r2SCAN run on H interstitial in 2:1:3 (In:Ga:Zn) amorphous In-Ga-Zn oxide, charge -1, as a hydroxyl whose O is bonded to In at 2.17 Å, In at 2.24 Å, In at 2.45 Å, with the next O 1.93 Å from H (remark: a learned potential made the glass; this method's wavenumbers just missed their lab check) finished: harmonic O-H stretch wavenumber = 3468 cm-1, O-H bond length = 0.979 Å, Bader charge of H = 0.59 e
r2SCAN run on interstitial H in amorphous InGaZnO4, charge -1, as a hydroxyl whose O is bonded to Zn at 1.94 Å, Zn at 1.95 Å, In at 2.56 Å, with the next O 1.76 Å from H (remark: a learned potential made the glass; this method's wavenumbers just missed their lab check) finished: harmonic O-H stretch wavenumber = 3128 cm-1, O-H bond length = 0.995 Å, Bader charge of H = 0.61 e
r2SCAN run on interstitial H in amorphous Ga-Zn oxide (Ga:Zn = 1:1), charge -1, as a hydroxyl whose O is bonded to Zn at 1.91 Å, Zn at 1.99 Å, with the next O 2.42 Å from H (remark: a learned potential made the glass; this method's wavenumbers just missed their lab check) finished: harmonic O-H stretch wavenumber = 3688 cm-1, O-H bond length = 0.969 Å, Bader charge of H = 0.59 e
r2SCAN run on H interstitial in 3:2:1 (In:Ga:Zn) amorphous In-Ga-Zn oxide, charge -1, as a hydroxyl whose O is bonded to Zn at 2.10 Å, In at 2.30 Å, In at 2.47 Å, In at 2.58 Å, with the next O 1.85 Å from H (remark: a learned potential made the glass; this method's wavenumbers just missed their lab check) finished: harmonic O-H stretch wavenumber = 3492 cm-1, O-H bond length = 0.975 Å, Bader charge of H = 0.57 e
r2SCAN run on a-Ga-Zn-O (Ga:Zn = 2:1) containing an H_i defect, charge -1, as a hydroxyl whose O is bonded to Ga at 1.93 Å, Zn at 2.03 Å, with the next O 2.5 Å from H (remark: a learned potential made the glass; this method's wavenumbers just missed their lab check) finished: harmonic O-H stretch wavenumber = 3707 cm-1, O-H bond length = 0.968 Å, Bader charge of H = 0.57 e
r2SCAN run on a-In-Ga-O (In:Ga = 2:1) containing an H_i defect, charge +1, as a hydroxyl whose O is bonded to In at 2.19 Å, In at 2.34 Å, In at 2.49 Å, with the next O 1.89 Å from H (remark: a learned potential made the glass; this method's wavenumbers just missed their lab check) finished: harmonic O-H stretch wavenumber = 3467 cm-1, O-H bond length = 0.979 Å, Bader charge of H = 0.58 e
r2SCAN run on a-Ga-Zn-O (Ga:Zn = 1:5) containing an H_i defect, charge -1, as a hydroxyl whose O is bonded to Zn at 2.06 Å, Zn at 2.07 Å, Zn at 2.10 Å, with the next O 2.11 Å from H (remark: a learned potential made the glass; this method's wavenumbers just missed their lab check) finished: harmonic O-H stretch wavenumber = 3604 cm-1, O-H bond length = 0.970 Å, Bader charge of H = 0.57 e
r2SCAN run on interstitial H in amorphous In-Ga-Zn oxide (In:Ga:Zn = 1:1:4), charge -1, as a hydroxyl whose O is bonded to In at 2.27 Å, In at 2.32 Å, In at 2.44 Å, with the next O 1.61 Å from H (remark: a learned potential made the glass; this method's wavenumbers just missed their lab check) finished: harmonic O-H stretch wavenumber = 2916 cm-1, O-H bond length = 1.004 Å, Bader charge of H = 0.61 e
r2SCAN run on interstitial H in amorphous Ga-Zn oxide (Ga:Zn = 5:1), charge +1, as a hydroxyl whose O is bonded to Ga at 1.89 Å, Ga at 1.89 Å, with the next O 2.28 Å from H (remark: a learned potential made the glass; this method's wavenumbers just missed their lab check) finished: harmonic O-H stretch wavenumber = 3629 cm-1, O-H bond length = 0.973 Å, Bader charge of H = 0.63 e
r2SCAN run on interstitial H in amorphous In-Ga oxide (In:Ga = 3:1), charge -1, as a hydroxyl whose O is bonded to In at 2.14 Å, In at 2.21 Å, In at 2.54 Å, with the next O 1.62 Å from H (remark: a learned potential made the glass; this method's wavenumbers just missed their lab check) finished: harmonic O-H stretch wavenumber = 2954 cm-1, O-H bond length = 1.002 Å, Bader charge of H = 0.60 e
r2SCAN run on a-In-Zn-O (In:Zn = 1:1) containing an H_i defect, charge -1, as a hydroxyl whose O is bonded to Zn at 2.01 Å, In at 2.15 Å, In at 2.23 Å, with the next O 1.6 Å from H (remark: a learned potential made the glass; this method's wavenumbers just missed their lab check) finished: harmonic O-H stretch wavenumber = 2998 cm-1, O-H bond length = 0.997 Å, Bader charge of H = 0.61 e
r2SCAN run on interstitial H in amorphous In-W oxide (In:W = 14:1), charge +1, as a hydroxyl whose O is bonded to In at 2.23 Å, In at 2.23 Å, In at 2.31 Å, with the next O 2.36 Å from H (remark: a learned potential made the glass; this method's wavenumbers just missed their lab check) finished: harmonic O-H stretch wavenumber = 3695 cm-1, O-H bond length = 0.969 Å, Bader charge of H = 0.56 e
r2SCAN run on H interstitial in amorphous Ga2O3, charge -1, as a hydroxyl whose O is bonded to Ga at 1.92 Å, Ga at 1.96 Å, with the next O 1.99 Å from H (remark: a learned potential made the glass; this method's wavenumbers just missed their lab check) finished: harmonic O-H stretch wavenumber = 3548 cm-1, O-H bond length = 0.976 Å, Bader charge of H = 0.61 e